Calculated properties

At the HSE06 level, monoclinic Na3Fr2I2Cl3 (space group Cm) shows an energy of mixing ΔE_mix (reference states: Fr2Na3I5 and Fr2Na3Cl5, both in space group C2/m) of 11.37 meV per atom.